## Ag2AsBiSc4Se4 (C222)
PET-OMat-S (machine-learned potential) results
mean atomic volume: 29.7 A^3/atom

## Cl2HgSb2Se2 (C2/m), +0.8% equibiaxial strain in (001)
evGW@r2SCAN results
calculated minimum direct band gap: 1.989 eV

## NiPdSi4 (P4/mmm)
OFR2 results
remark: doubtful: the cell and its end members may not have kept one structure
mixing energy relative to NiSi2 and PdSi2 in the Fm-3m structure: 14.12 meV atom⁻¹

## Se5Sn7Te2 (R-3m)
PET-MAD-S 1.6 (machine-learned potential) results
C44: 36.88 GPa
Poisson's ratio ν_H in the Hill approximation: 0.277
isotropic aggregate V_P: 3.549 km/s
S-wave velocity of the polycrystalline material: 1.971 km/s
θ_D^el: 213.2 K

## CuLuNO (P4/mmm)
r²SCAN results
remark: without LO-TO splitting
top zone-centre optical mode: 583 cm⁻¹

## K2PdS2 (Immm)
RPA@r2SCAN results
heat of formation: -1.12 eV atom⁻¹

## AsCa2Ni3 (R-3m), at the lattice parameters of Ca2Rh3As
HSE06 results
calculated band gap: 0.00 eV

## Cl3Rb (R-3m)
r²SCAN results
minimum optical phonon frequency ω_min at the Γ point (imaginary modes negative): 49.00 cm⁻¹

## CoPRh (P4/nmm)
PET-OMat-S (machine-learned potential) results
remark: without LO-TO splitting
top zone-centre optical mode: 466 cm⁻¹

## NRhTi2 (R-3m)
r²SCAN results
heat of formation: -1.30 eV atom⁻¹

## Ag4KNb2S8Tl (Pm)
PBEsol results
calculated minimum direct band gap: 1.806 eV

## Al2BaGa2O8Sr (P-3)
MACE-MPA-0 (machine-learned potential) results
mean atomic volume: 14.6 A^3/atom